DFT results

crystal, symmetry, method, net magnetic moment μ [μB/atom]
NaAsF4, "C2, No. 5", GGA-PBEsol, 0.00
sodium thiophosphate (Na3PS4), "I-43m, No. 217", optB86b-vdW, 0.00
Ba3In2WO9, "P-3m1, No. 164", r²SCAN, 0.00
SrNiIn4, "Cmcm, No. 63", r2SCAN+rVV10, 0.00
CsAc2CuSe3S, "Cmcm, No. 63", r²SCAN, 0.00
Ca2Zn6Ge3, "P-62m, No. 189", r²SCAN, 0.00
NiP8, "I-4, No. 82", r²SCAN, 0.00
Al2ReN4, "Fd-3m, No. 227", r²SCAN, 0.14
NiZnGe, "F-43m, No. 216", r²SCAN, 0.00
tin monoselenide (SnSe), "P2_1/m, No. 11", vdW-DF-cx, 0.00
CaMgCd, "Amm2, No. 38", r²SCAN, 0.00
TlCuTe, Pnma, r²SCAN, 0.00